DFT results

hexagonal SZn, biaxial ε_∥ = -1.2%, (112̄0) plane by revPBE (remark: doubtful) => average in-plane stress (tensile positive) -1.414 GPa
AsF₆Tl (space group R3̄) by r2SCAN meta-GGA => cell volume per atom 15.2 Å3/atom
HfO₆SnSr₂ (space group C2/m), at p = 3 GPa by DFT (PBE) => cell volume per atom 13.6 Å3/atom
HfN₂Zr (space group P4/mmm), biaxial ε_∥ = +1.6%, (001) plane by DFT (PBEsol) => unit cell dimension a 3.252 Å, c 4.492 Å, crystal density 10.41 g/cm³, nearest-neighbor distance averaged over all atoms 2.246 Å, distance from nitrogen to the closest atom in its first coordination shell 2.246 Å, distance from N to its farthest first-shell neighbor 2.300 Å
Sn2GeSiO8 (space group C2), -1% biaxial strain in the (001) plane by DFT (PBEsol) => distance from Si to its farthest first-shell neighbor 1.640 Å, strain component in the direction normal to (001) 0.409 %
Ba2LaAg3O6 (space group P4/mmm), +1.5% biaxial strain in the (110) plane by DFT (PBEsol) (remark: doubtful) => N(E) within ~0.4 eV of E_F 0.136 states/eV per atom
BrCl₄Li₅ (space group Immm) by PBE0@PBE => calculated lowest direct band-gap energy E_dir 7.669 eV
AsGaInSb (space group Pmm2), biaxial ε_∥ = -0.8%, (100) plane by PET-OMat-S (machine-learned potential) => E(ε) − E(0) 1.101 meV per atom, average in-plane stress (tensile positive) -0.748 GPa
Ni2Ge (space group Pnma), -0.75% biaxial strain in the (001) plane by DFT (PBEsol) => cell volume per atom 11.5 Å3/atom
PbMgSe2 (space group P3m1), at 2 GPa by HSE06@PBE => calculated lowest direct band-gap energy E_dir 1.972 eV
CaCoNiAs2 (space group I-4m2) by RPBE => N(E) within ~0.2 eV of E_F 0.727 states/eV per atom, spin polarization near the Fermi level -35.57 %, largest single-site spin moment (m_max) 0.721 μ_B
CuInO₃ (space group R3m), uniaxially strained by -0.8% along [0001] by SevenNet-l3i5 (machine-learned potential) => E(ε) − E(0) 0.381 meV per atom, uniaxial tensile stress (negative in compression) -1.303 GPa
AlBNP (space group P3m1), biaxial ε_∥ = -2%, (0001) plane by GW (G₀W₀@PBE) => calculated lowest direct band-gap energy E_dir 2.272 eV
C₂CrTa₂ (space group R3̄m) by PET-OMat-S (machine-learned potential) => ΔH_f -0.32 eV atom⁻¹
C₅Si₃Ti₂ (space group P3m1), at p = 20 GPa by WC => calculated lowest direct band-gap energy E_dir 1.079 eV
F₆InNa₃ (space group Fm3̄m) by r2SCAN meta-GGA => calculated energy band gap 5.73 eV